Calculated properties

Formula  System  Theory  Remark  Result
gaseous SiMe(OMe)  name: methoxo(methyl)silicon  ωB97X-D3(BJ)  -  zero-point energy E$_{ZP}$ 2.140 eV
free-standing ZrO$_{2}$ slab (parent phase: polar orthorhombic Pca21, orientation: (011), cation layers: 12)  without surface passivation, polar axis along [001], surfaces designated by the film's polarization as cut  r²SCAN+rVV10  not checked against measurements; the film left that phase as it relaxed, and what it became depends on the search  avg. O bond length (O CN = 3, negative polar face) 2.16 Å; ⟨q$_{Bader}$⟩ of O bound to 3 cations at the P− face -1.32 e
o-Hf$_{0.5}$Zr$_{0.5}$O$_{2}$ (Pca2₁, polar)  (001) layer biaxially strained by 0%, one Hf$_{16}$Zr$_{16}$O$_{64}$ quasirandom cell, no configurational averaging  r²SCAN+rVV10  -  V per cation 33.49 Å^3; average polar distortion amplitude per anion, measured from the fluorite positions 0.288 Å; average in-plane normal stress, (σ$_{1}$ + σ$_{2}$)/2, tension positive 0.0 GPa
adsorbate-free W(110) against non-crystalline Si$_{3}$N$_{4}$ with 4.3 NH$_{2}$ and 4.3 NH per square nanometre  initial uptake of methoxo(methyl)bis(methylcyclopentadienyl)hafnium after the inhibitor 3-hexyne (100 Pa; a full layer wherever it stays), p$_{precursor}$ = 10 Pa  transition-state theory on rev-vdW-DF2//r²SCAN+rVV10 (no better than guessing on published processes)  this method missed its lab check on sticking probabilities; first steps on ideal surfaces, not a film's selectivity; one patch of a glass that a learned potential made; the slab has a lower form; this approach missed its lab check on selectivity; uptake on W(110) is rough  log10 of the uptake rate ratio of W(110) to Si$_{3}$N$_{4}$ at 150 °C -12.6; log10 of the uptake rate ratio of W(110) to Si$_{3}$N$_{4}$ at 250 °C -10.0; log10 of the uptake rate ratio of W(110) to Si$_{3}$N$_{4}$ at 350 °C -8.3
a-Al$_{2}$O$_{3}$ with an OH site density of 7.2 sites/nm²  reaction O-H* + MoCl5 → O-MoCl4* + HCl at a full inhibitor layer of iodoethane (bound by EtI + H* → C2H5* + HI; 4.5 per nm²), less one molecule per cell,, 1.11 nm² of surface per supercell  r²SCAN+rVV10  one patch of a glass that a learned potential made; the slab has a lower form  Bader charge on the reacting O atom in the transition state -1.28 e; Bader charge on the reacting H atom in the transition state 0.54 e; Bader charge on the reacting Mo atom in the transition state 2.19 e; Bader charge on the reacting Cl atom in the transition state -0.55 e
complex of RhH(CO)$_{2}$ with SiH$_{3}$SiH$_{2}$Cl formed when RhCl(CO)$_{2}$ and Si$_{2}$H$_{6}$ exchange ligands in the gas phase  singlet spin state  PW6B95-D3(BJ)//ωB97X-D3(BJ)  not checked against measurements  H − H(separated reactants) at 298 K -142.1 kJ mol⁻¹
indium gallium oxide (amorphous, 1 In per 2 Ga)  In atom (bonded to 6 O; 2.72 Å from the defect) at interstitial H (charge -1; as a hydroxyl; nearest metals In at 2.4 Å, In at 2.7 Å, In at 2.7 Å, In at 2.8 Å and In at 3.0 Å)  r2SCAN meta-GGA  such values missed their lab check, which had only other elements; a learned potential made the glass; it may ionize in a larger cell; metals trap two of the electrons, and in HSE06 such forms are almost never as stable as charge +1; includes a lasting rearrangement of the glass  QCC C_Q for In-115 -221 MHz; electric field gradient asymmetry parameter 0.86
Ta$_{2}$O$_{5}$ with an amorphous structure  one H2O molecule, diffusion bottleneck in a single cell, its center 1.58 Å from the closest atom of the guest-free glass, closest contact d(H–O) = 1.45 Å  PBE0-D3(BJ) on r²SCAN+rVV10 geometries  not checked against measurements; a learned potential made the glass; bonds of the glass change; for the intact gas, which may also react with the glass; the gas reacts beyond the saddle; one of the path's saddles is unconfirmed, so the barrier may be too low; a lower path may be missing  energy barrier for permeation from the gas phase to the highest saddle point on the most favourable path through the glass 1.63 eV; bottleneck energy of the easiest diffusion path through the glass, relative to the most stable site 2.29 eV
gas-phase dissociative ionization e⁻ + SiF2(NEtMe) → SiF(NEtMe) + F⁺ + 2 e⁻  -  ωB97M-V//ωB97X-D3(BJ)  not checked against measurements  0 K thermochemical threshold energy 21.75 eV
V_O–Cl complex near the a-SiO$_{2}$/a-InGaZnO$_{4}$ interface, model 2  0.5 Å into the a-InGaZnO$_{4}$ from interface 2  r2SCAN meta-GGA  one site in one model; the defect moves or rebonds away from this site; a lower structure may be missing; includes a wider rearrangement of the stack; not checked against measurements  energy gain on capture of a free Cl atom (positive if bound), Fermi level at the a-InGaZnO$_{4}$ valence band maximum 1.72 eV; chlorine binding energy (positive when bound, relative to the free atom) for a midgap Fermi level in amorphous InGaZnO$_{4}$ 2.47 eV; chlorine binding energy (positive when bound, relative to the free atom) for E$_{F}$ at the bottom of the conduction band of amorphous InGaZnO$_{4}$ 3.23 eV
HfO$_{2}$ (amorphous, 6.7 surface OH per nm²)  surface Hf atom (bonded to 6 O, and to F of the adsorbate; 3.0 Å below the adsorbate-free surface's top heavy atom) beside reacted HF (split into F (on Hf) and H (on O)), θ = 0.84 nm⁻²  HSE06 ΔSCF on r²SCAN+rVV10 geometries  its lab check passed, but had no case like this; one small patch, and a learned potential made the glass; its calibration, in a metal, may not carry over; other products may be lower; less sure for a transition metal in a compound  Hf 4f7/2 BE (vs. E$_{vac}$ of the adsorbate-free surface, one-point calibration to experiment) 21.14 eV
BI$_{3}$ on Mo(111)  -  optB88-vdW//rev-vdW-DF2  the same calculation in rev-vdW-DF2 missed its lab check  ΔE$_{ads}$ (negative for stable adsorption) -2.45 eV; formation energy relative to HI(g), BH$_{3}$(g) and H$_{2}$(g) -4.15 eV
amorphous InGaZnO4 of low density (5.53 g/cm³)  O atom (bonded to 2 In and 1 Zn; 2.79 Å from the defect) at interstitial H (charge -1; as H on metal; nearest metals Ga at 1.7 Å, Zn at 1.8 Å, Zn at 2.1 Å, Zn at 3.3 Å and Ga at 3.7 Å)  HSE06 on r²SCAN geometries  such values missed their lab check; a learned potential made the glass; usually not the lowest form at this charge; includes a lasting rearrangement of the glass  electric quadrupole coupling constant C_Q of the O-17 nucleus 5.11 MHz
gas-phase dissociation WMe5 → WMe4 + CH3  -  r²SCAN-D4//ωB97X-D3(BJ)  not checked against measurements  energy required to break the bond at T = 0 K 1.57 eV
an isolated pair of neutral Cr and Ir atoms  lowest electronic state found, relative to the separate atoms  scalar-relativistic ωB97M-V  not checked against measurements  interatomic potential energy U(r) at r = 0.7 Å 701.8 eV; interatomic potential energy U(r) at r = 0.8 Å 395.7 eV; interatomic potential energy U(r) at r = 0.9 Å 229.8 eV
reaction Ru(cymene)(chd)* → Ru(cyclo[CH2CHCHCHCHCH])(cymene)* + H* on Ru(0001) precovered with 5.7 NH per nm²  1.59 nm² cell, chd: 1,3-cyclohexadiene, cymene: p-cymene  r²SCAN+rVV10//rev-vdW-DF2  the same calculation in rev-vdW-DF2 missed its lab check on clean surfaces' barriers; it binds differently on the clean surface  ΔΔE_TS (covered − clean, each vs. gas phase) 0.90 eV